With PBEsol ΔSCF on r²SCAN+rVV10 geometries, we obtain for an N atom (in C10H31N5Ta; bonded to H, 2 C and Ta; donating an H bond to O) of reacted Ta(NMe2)5 (turned into C10H31N5Ta (with H from the slab, on Ga and O)) on amorphous InGaZnO4 surface at a coverage of 6.9 OH per nm² (coverage 0.86 per nm²) (remark: not checked against measurements; one small patch, and a learned potential made the glass; the surface is metastable, as it has a lower form; other products may be lower) a core-level N 1s binding-energy shift (relative to N bonded to 2 C and Ta in gaseous Ta(NMe2)5, the mean over its unlike such atoms) of 0.87 eV.